Calculated properties

## surface reaction SiH3CH3_ad → SiH2CH3_ad + H_ad on Si-terminated WSi2(112) (tetragonal phase) in the presence of 16.9 coadsorbed F per nm², cell cross-section 1.24 nm^2
harmonic transition-state theory on RPBE//rev-vdW-DF2 results
remark: the layer has a lower arrangement that the search missed; the surface itself rearranges; counts from the reactant's rearranged layer; the top may be too high, as its layer is in a higher form than the reactant's; may include a further rebuilding of the surface
log₁₀ of the reaction probability per gas-surface collision at 300 °C, without blocking by the layer: -26.6